First-principles data

rev-vdW-DF2 predicts that a 2D sheet of ScInSb4Se8Br2 has an ionization potential of 5.61 eV.
hybrid DFT (HSE06) predicts that an ordered Sn0.25Si0.75(11-20) slab (space group P3m1) (8.0-Å-thick slab passivated with hydrogen) has a calculated band gap of 2.21 eV.